Simulation summary

PET-OMat-S (machine-learned potential) run on (100) monoclinic indium gallium aluminum nitride In2Ga2AlN5 surface (space group C2, monoclinic), 7.4 Å slab finished: surface energy σ = 2.16 J/m2
PET-MAD-S 1.6 (machine-learned potential) run on (10-10) trigonal lanthanum indium germanide La3In2Ge surface (space group P-3m1, trigonal), 18.6 Å slab finished: surface energy σ = 0.88 J/m2
DFT-r2SCAN run on (11-20) trigonal Hf2CN4 surface (space group P-3m1, trigonal), 3.5 Å slab finished: surface energy σ = 1.30 J/m2
MS-B86bl run on orthorhombic Cu7Zn2Ga2 intermetallic (space group Imm2, orthorhombic), (010)-oriented surface, 16.2 Å slab (remark: doubtful: it includes the strain energy of another functional's geometry) finished: surface energy σ = 1.25 J/m2
DFT-HSE06 run on monoclinic La4Ir2Rh intermetallic (space group C2/m, monoclinic), (001)-oriented surface, 12.6 Å slab (remark: doubtful: it includes the strain energy of another functional's geometry) finished: surface energy σ = 0.65 J/m2
MACE-MPA-0 (machine-learned potential) run on (100) tetragonal ordered Cd0.8Hg0.2Te surface (space group I-4m2, tetragonal), 6.9 Å slab finished: surface energy σ = 0.16 J/m2
rev-vdW-DF2 run on pyrite-type GeN2 (space group Pa-3), (001) surface, 9.4 Å film finished: surface energy σ = 1.95 J/m2
optB88-vdW run on hexagonal Y3Ir2AgIn3 intermetallic (space group P-62m, hexagonal), (10-10)-oriented surface, 13.1 Å slab (remark: doubtful: it includes the strain energy of another functional's geometry) finished: surface energy σ = 1.37 J/m2
r2SCAN+D3(BJ) run on orthorhombic VMo2 intermetallic (space group Cmcm, orthorhombic), (010)-oriented surface, 19.5 Å slab finished: surface energy σ = 3.65 J/m2
DFT-HSE06 run on Ti4SbN2S (space group P-6m2), (11-20) surface, 7.9 Å film (remark: doubtful: it includes the strain energy of another functional's geometry) finished: surface energy σ = 1.55 J/m2
SevenNet-0 (machine-learned potential) run on tetragonal Ti2MnFe intermetallic (space group P4/mmm, tetragonal), (110)-oriented surface, 6.2 Å slab finished: surface energy σ = 2.23 J/m2
SCAN run on (100) tetragonal rubidium lithium selenide RbLiSe surface (space group P4/nmm, tetragonal), 20.5 Å slab (remark: doubtful: it includes the strain energy of another functional's geometry) finished: surface energy σ = 0.39 J/m2